Formula & Space group & Method & Result \\
\hline
Ga$_3$AlSe$_3$S$_2$ & Cm, monoclinic & r2SCAN meta-GGA & mean distance from Al to its 6 nearest neighbours 2.543 Å; mean distance from Ga to its 6 nearest neighbours 2.667 Å \\
InAl$_2$GaCo$_3$ & C2/m, monoclinic & r2SCAN meta-GGA & mean distance from Al to its 6 nearest neighbours 2.500 Å; mean distance from In to its 6 nearest neighbours 2.528 Å \\
OsAlO4 & P21/c & r2SCAN meta-GGA & mean distance from Al to its 6 nearest neighbours 1.907 Å \\
NiAl$_3$Te$_4$Br$_4$ & P1, triclinic & rev-vdW-DF2 & mean distance from Al to its 6 nearest neighbours 2.756 Å \\